Simulation summary

| Formula | Symmetry | Case | Functional | Remark | Result |
|---|---|---|---|---|---|
| monoclinic HfO2 | P21/c | Ta on Hf's site next to Zr on Hf's site, charge -1, spin 1, about C1 symmetry, nucleus: O with 2 Hf at 2.00 to 2.08 Å and 1 Ta at 2.12 Å, 2.12 Å from the atom with the most spin | HSE | - | Fermi contact hyperfine coupling a_iso of ¹⁷O 3.49 MHz; A_dip(¹⁷O) (A∥ = A_iso + 2A_dip) -1.72 MHz; e²qQ/h for ¹⁷O -1.63 MHz; asymmetry of the EFG tensor 0.59; net unpaired spin inside the atomic Voronoi polyhedron 0.081 electrons; atomic s spin population ρ_s (PAW sphere) -0.001 electrons |
| monoclinic ZrO2 | P21/c | Sc on Zr's site next to Ta on Zr's site, charge -1, spin 1/2, about C1 symmetry, nucleus: O with 1 Zr at 2.02 Å, 1 Ta at 2.03 Å and 1 Sc at 2.17 Å, 2.03 Å from the atom with the most spin | r2SCAN on HSE06 geometries | in a test radical the isotropic part was over 25% off the all-electron value | Fermi contact hyperfine coupling a_iso of ¹⁷O 1.89 MHz; A_dip(¹⁷O) (A∥ = A_iso + 2A_dip) -2.16 MHz |
| theta-alumina | - | complex formed by an aluminum vacancy defect and a hydrogen interstitial, charge 0, spin 1, on the Al site with 4 O at a mean 1.77 Å, about C1 symmetry, nucleus: O with 3 Al at 1.80 to 1.94 Å, 4.78 Å from the atom with the most spin | DD-PBE0 on HSE06 geometries | - | Fermi contact hyperfine coupling a_iso of ¹⁷O -28.6 MHz; A_dip(¹⁷O) (A∥ = A_iso + 2A_dip) -38.7 MHz; e²qQ/h for ¹⁷O -6.61 MHz; net unpaired spin inside the atomic Voronoi polyhedron 0.466 electrons |